## InSn3Bi [P2_1/m]
HSE12s+SOC results
density of states N(E) averaged over approximately E_F ± 0.2 eV: 0.466 states/eV per atom

## Sr2MgAu(110) slab [P4/mmm], 16.1 Å thin film
HSE results
workfunction: 2.58 eV

## CoNi4Cu3 [P2/m], neutral nickel-site vacancy (next to 4 Co, 2 Cu and 6 Ni), 32-atom supercell, referenced to the pure elements
GGA-PBEsol results
E_form: 1.90 eV

## La2Pt4GeSi3 [P-4m2], neutral Si vacancy (5-fold site), 30-atom cell, from the pure elements
HSE results
remark: doubtful: it includes the strain energy of another functional's geometry
E_form: 2.57 eV